[optB88-vdW] AgCuHfSe3 (space group Cmcm) (remark: doubtful): hole mass (harmonic mean over directions) = 0.314 m_e